First-principles data

- Si hopping along Si⁰-Si²⁺-O at a Si(001)/SiO2 interface, model A (entry 9: Si-Si 2.36 Å, Si-O-Si 138°): r²SCAN (CP2K, on a learned potential's structure, mesh: 2) formation energy referenced to the atom in crystalline Si 4.63 eV